Calculated properties

With r²SCAN, we obtain for a free-standing (110) slab, 0.85 nm thick, of OsAl (space group Pm-3m) (4-layer slab at 300 K, current in the [1-10] direction) (remark: not checked against measurements) a ballistic conductance normalised to width of 10.9 G₀/nm, an area-normalized ballistic conductance of 0.996 ×10¹⁵ S/m², a ballistic G/A as a fraction of the bulk value of 0.733 and a fraction of bulk conductivity at the same constant scattering time of 0.556.
With RPBE on rescaled PBEsol geometries, we obtain for a free-standing (111) slab, 3 nm thick, of Ni (space group Fm-3m) (15-layer slab at 300 K, current in the [10-1] direction) (remark: not checked against measurements) a ballistic Landauer conductance per unit width at μ − EF = -0.2 eV of 58.8 G₀/nm, a ballistic Landauer conductance per unit width at μ − EF = -0.1 eV of 59.8 G₀/nm, a ballistic Landauer conductance per unit width at μ − EF = +0.1 eV of 62.2 G₀/nm and a ballistic Landauer conductance per unit width at μ − EF = +0.2 eV of 55.6 G₀/nm.
Calculations on a free-standing 2.4 nm thick (0001) film of TaSi2 (space group P6222) (11 atomic layers, 300 K, current along [10-10]) with PBEsol + non-self-consistent spin-orbit coupling on rescaled r2SCAN geometries (remark: not checked against measurements) yield a ballistic Landauer conductance per unit width at μ − EF = -0.2 eV of 10.5 G₀/nm, a ballistic Landauer conductance per unit width at μ − EF = -0.1 eV of 11.3 G₀/nm, a ballistic Landauer conductance per unit width at μ − EF = +0.1 eV of 11.9 G₀/nm and a ballistic Landauer conductance per unit width at μ − EF = +0.2 eV of 10.9 G₀/nm.
Calculations on a free-standing (0001) slab, 5.1 nm thick, of Ti (space group P63/mmc) (22-layer slab at 300 K, current in the [1-100] direction) with RPBE on rescaled r2SCAN geometries (remark: not checked against measurements; functionals differ widely on its moments) yield a ballistic Landauer conductance per unit width at μ − EF = -0.2 eV of 36.0 G₀/nm, a ballistic Landauer conductance per unit width at μ − EF = -0.1 eV of 36.4 G₀/nm, a ballistic Landauer conductance per unit width at μ − EF = +0.1 eV of 48.5 G₀/nm and a ballistic Landauer conductance per unit width at μ − EF = +0.2 eV of 65.1 G₀/nm.
With PBEsol on rescaled r2SCAN geometries, we obtain for a free-standing (010) slab, 1.45 nm thick, of TiSi (space group Pnma) (8-layer slab at 300 K, current in the [001] direction) (remark: not checked against measurements) a ballistic conductance normalised to width of 4.53 G₀/nm, an area-normalized ballistic conductance of 0.243 ×10¹⁵ S/m², a ballistic G/A as a fraction of the bulk value of 0.990 and a fraction of bulk conductivity at the same constant scattering time of 0.578.
Calculations on a free-standing (001) slab, 1.83 nm thick, of ZrSi2 (space group Cmcm) (10-layer slab at 300 K, current in the [1-10] direction) with RPBE on rescaled r2SCAN geometries (remark: not checked against measurements) yield a ballistic Landauer conductance per unit width at μ − EF = -0.2 eV of 6.21 G₀/nm, a ballistic Landauer conductance per unit width at μ − EF = -0.1 eV of 5.75 G₀/nm, a ballistic Landauer conductance per unit width at μ − EF = +0.1 eV of 2.54 G₀/nm and a ballistic Landauer conductance per unit width at μ − EF = +0.2 eV of 1.86 G₀/nm.
With PBEsol on rescaled r2SCAN geometries, we obtain for a free-standing (111) slab, 1.73 nm thick, of AuAl2 (space group Fm-3m) ([10-1] transport at 300 K, 15 atomic layers, two Al-terminated surfaces with an as-cut outer Al–Au interlayer distance of 0.87 Å) (remark: not checked against measurements) a ballistic conductance normalised to width of 13.7 G₀/nm, an area-normalized ballistic conductance of 0.613 ×10¹⁵ S/m², a ballistic G/A as a fraction of the bulk value of 0.854 and a fraction of bulk conductivity at the same constant scattering time of 0.694.
Calculations on a free-standing (100) slab, 0.63 nm thick, of Cu3Al (space group Pmmn) (a shorter than b, 3 atomic layers, 300 K, current along [010]) with PBEsol on rescaled r2SCAN geometries (remark: not checked against measurements) yield a ballistic conductance normalised to width of 9.14 G₀/nm, an area-normalized ballistic conductance of 1.13 ×10¹⁵ S/m², a ballistic G/A as a fraction of the bulk value of 1.18 and a fraction of bulk conductivity at the same constant scattering time of 1.16.